DFT results

DFT (PBEsol) predicts that Ga2CO (I-42d) (remark: without LO-TO splitting) has a maximum zone-center phonon frequency (no LO-TO splitting) of 759 cm^-1. DFT (PBEsol) gives TiTa2W3 (Amm2) (remark: without LO-TO splitting) a maximum zone-center phonon frequency (no LO-TO splitting) of 273 cm^-1. r2SCAN meta-GGA predicts that Ag5Sn (C2) (-2% biaxial strain in the (100) plane) (remark: without LO-TO splitting) has a maximum zone-center phonon frequency (no LO-TO splitting) of 165 cm^-1. r2SCAN meta-GGA predicts that Li2CdI4 (P-42m) (-1.2% biaxial strain in the (001) plane) (remark: without LO-TO splitting) has a maximum zone-center phonon frequency (no LO-TO splitting) of 300 cm^-1.